Calculated properties

1. the 180° domain wall on (11-20) in R3c LiTaO3, the Y wall: DFT (PBEsol) wall width 2ξ of a tanh profile 2.8 Å